Computed values

Within PBE0-D3(BJ)//ωB97X-D3(BJ), the gas-phase dissociative electron attachment e⁻ + GeMe(NH2) → Ge(NH2)⁻ + CH3 (remark: not checked against measurements) is found to have a thermodynamic energy threshold E_thr at 0 K of 2.40 eV. the F⁻ + GeH2Cl⁺ ion-pair channel of gas-phase GeH2FCl under electron impact was studied in CCSD(T)//ωB97X-D3(BJ) (remark: not checked against measurements), where its thermodynamic energy threshold E_thr at 0 K equals 10.07 eV. the gas-phase ion-pair formation e⁻ + n-C6H14 → CH3CHCH2CH2CH2CH3⁺ + H⁻ + e⁻ (parent molecule: hexane) was studied in CCSD(T)//ωB97X-D3(BJ) (remark: not checked against measurements), where its thermodynamic energy threshold E_thr at 0 K equals 10.49 eV. Within CCSD(T)//ωB97X-D3(BJ), the gas-phase electron-impact dissociative ionization e + SiFCl2I → SiFCl2⁺ + I + 2e (remark: not checked against measurements) is found to have a thermodynamic energy threshold E_thr at 0 K of 11.29 eV. the gas-phase dissociative electron attachment e⁻ + Ru(OMe) → Ru + OCH3⁻ was studied in CCSD(T)//ωB97X-D3(BJ) (remark: not checked against measurements; an atom's spin-orbit lowering may be too small), where its thermodynamic energy threshold E_thr at 0 K equals 1.25 eV. Within B2GP-PLYP-D3(BJ)//ωB97X-D3(BJ), dissociative electron attachment to gas-phase WO2Br yielding O⁻ and WOBr (remark: not checked against measurements) is found to have a thermodynamic energy threshold E_thr at 0 K of 5.94 eV. Within PBE0-D3(BJ)//ωB97X-D3(BJ), the gas-phase dissociative electron attachment e⁻ + SiF(NMe2)2 → Si(NMe2)2 + F⁻ (remark: not checked against measurements) is found to have a thermodynamic energy threshold E_thr at 0 K of 1.45 eV. the gas-phase dissociative electron attachment e⁻ + Ru(allyl)I → RuI⁻ + allyl was studied in B2GP-PLYP-D3(BJ)//ωB97X-D3(BJ) (remark: not checked against measurements), where its thermodynamic energy threshold E_thr at 0 K equals 1.72 eV. the gas-phase ion-pair formation e⁻ + SiHBrI2 → SiBrI2⁺ + H⁻ + e⁻ was studied in PBE0-D3(BJ)//ωB97X-D3(BJ) (remark: not checked against measurements), where its thermodynamic energy threshold E_thr at 0 K equals 10.20 eV. the gas-phase dissociative ionization e⁻ + TiCp → Ti⁺ + Cp + 2 e⁻ was studied in ωB97M-V//ωB97X-D3(BJ) (remark: not checked against measurements; unsure, as CCSD(T) disagrees; a ground state's spin is unsure), where its thermodynamic energy threshold E_thr at 0 K equals 9.98 eV. Within PBE0-D3(BJ)//ωB97X-D3(BJ), the gas-phase dissociative ionization e⁻ + PH2(OH) → PH2⁺ + OH + 2 e⁻ (remark: not checked against measurements) is found to have a thermodynamic energy threshold E_thr at 0 K of 13.64 eV. the gas-phase dissociative electron attachment e⁻ + AlCl3(SMe2) → AlCl2(SMe2) + Cl⁻ was studied in PBE0-D3(BJ)//ωB97X-D3(BJ) (remark: not checked against measurements), where its thermodynamic energy threshold E_thr at 0 K equals 1.61 eV. the gas-phase dissociative ionization e⁻ + (CF3)2C=CH2 → (CF3)2CCH⁺ + H + 2 e⁻ (parent molecule: hexafluoroisobutene) was studied in B2GP-PLYP-D3(BJ)//ωB97X-D3(BJ) (remark: this method's mean absolute error is over its lab check's limit), where its thermodynamic energy threshold E_thr at 0 K equals 14.53 eV. Within r2SCAN-D4//ωB97X-D3(BJ), the gas-phase dissociative electron attachment e⁻ + TiCl → Ti + Cl⁻ (remark: not checked against measurements; a ground state's spin is unsure) is found to have a thermodynamic energy threshold E_thr at 0 K of 1.58 eV. Within r2SCAN-D4//ωB97X-D3(BJ), the gas-phase dissociative ionization e⁻ + InCl3(py) → InCl2(py)⁺ + Cl + 2 e⁻ (py: pyridine) (remark: not checked against measurements) is found to have a thermodynamic energy threshold E_thr at 0 K of 10.51 eV. the gas-phase electron-impact dissociative ionization PtOF + e⁻ → F⁺ + PtO + 2e⁻ was studied in B2GP-PLYP-D3(BJ)//ωB97X-D3(BJ) (remark: not checked against measurements; a ground state's spin is unsure), where its thermodynamic energy threshold E_thr at 0 K equals 21.05 eV.